First-principles data

HSE06 hybrid DFT run on oxygen vacancy near the a-SiO₂/a-InGaZnO₄ interface, a-InGaZnO₄ side, 1.3 Å from interface 1, local coordination 1 Ga + 2 In (remark: one site in one model) finished: net spin moment (charge state +1) = 1 μB, shortest distance across the vacancy, Ga-In (charge state +1) = 3.02 Å, largest Hirshfeld spin of one atom, on Ga (charge state +1) = 0.29 μB
HSE06 hybrid DFT run on C vacancy near the interface of SiO2 on 4H-SiC(11-20), 2.2 Å past interface 2 into 4H-SiC, position bonded to 4 silicon atoms (remark: one site in one model; the defect moves or rebonds away from this site) finished: net spin moment (charge state +2) = 0.00 μB, shortest distance across the vacancy, Si-Si (charge state +2) = 3.12 Å
HSE06 hybrid DFT run on O vacancy with added H near the amorphous Al₂O₃/amorphous InGaZnO₄ interface, 2.5 Å from interface 2 on the amorphous InGaZnO₄ side (remark: one site in one model; the passivant doesn't stay bonded at the defect; its depth differs with its charge) finished: net spin moment (charge state +3) = 0.00 μB, length of the H atom's shortest bond, to O (charge state +3) = 0.965 Å, intrinsic atomic orbital (IAO) charge of the H atom (charge state +3) = 0.40 e